First-principles data

DFT-r2SCAN run on BaSe2Mo2O11 (space group Cmc21), +0.75% biaxial strain in the (010) plane finished: calculated band gap = 2.8 eV
DFT-r2SCAN run on scandium copper fluoride (ScCuF6) (space group #166) finished: volume = 10 Å³ per atom
DFT-PBEsol run on BaSrF2 (space group R-3m) finished: formation energy = -2.9 eV per atom
DFT-r2SCAN run on NiFeBaP2O8 (space group #146) finished: volume = 12 Å³ per atom